Calculated properties

Q: What does r2SCAN+rVV10 give for Tl4Dy3ErS8 in No. 166?
A: The volume is 25.5 Å³/atom.